Calculated properties

gas-phase conversion of WCl₆ to W(CH₃O)Cl₅ via protonolysis by CH₃OH with release of HCl / PBE0-D3(BJ)//ωB97X-D3(BJ) (remark: the same calculation in ωB97M-V missed its lab check on transition metals' reaction enthalpies) / ΔHr(T = 298 K) -54.9 kJ/mol
gas-phase reaction V(NEt2)4 + NH3 → V(NH2)(NEt2)3 + HNEt2 / PBE0-D3(BJ) (remark: not checked against measurements) / 298 K reaction enthalpy 12.4 kJ/mol / reaction entropy at 298 K and 1 bar 45 J/(mol K)